DFT results

crystal, case, functional, remark, "adatom binding energy E_b, free-atom reference (positive = bound) [eV]"
"a single Al adatom on Si(111), with one H on each top Si atom", unreacted with the surface, HSE06+D3(BJ)//r²SCAN+rVV10, the same calculation in r2SCAN+rVV10 missed its lab check; the program warned about an electronic state, 1.05
single Ru adatom on β-Si3N4(10-10) with 4.5 NH2 and 4.5 NH per nm², before reaction with the surface, rev-vdW-DF2, the same calculation in r2SCAN+rVV10 missed its lab check; may include a change of the surface itself; rests on an intact structure that is metastable against reacting with the surface, 2.13
single Mo adatom on α-cristobalite SiO2(101) with 2.4 OSiMe3 and 2.4 OH per nm², before reaction with the surface, PBEsol, the same calculation in r2SCAN+rVV10 missed its lab check; an atom lies within the surface, 0.25
Au/Al(111) (single adatom), before reaction with the surface, PBEsol, the same calculation in r2SCAN+rVV10 missed its lab check, 3.77
single Ag adatom on bare wurtzite ZnO(10-10), before reaction with the surface, HSE06+D3(BJ)//r²SCAN+rVV10, the same calculation in r2SCAN+rVV10 missed its lab check, 1.13
isolated Ru adatom on single-layer WS2, before reaction with the surface, HSE06+D3(BJ)//r²SCAN+rVV10, the same calculation in r2SCAN+rVV10 missed its lab check, 2.45
W/Cu(100) (single adatom), before reaction with the surface, r²SCAN+rVV10, this method missed its lab check, 3.53
adsorbed Cu monomer on clean α-MoO3(010), before reaction with the surface, HSE06+D3(BJ)//r²SCAN+rVV10, the same calculation in r2SCAN+rVV10 missed its lab check; the program warned about an electronic state, 2.29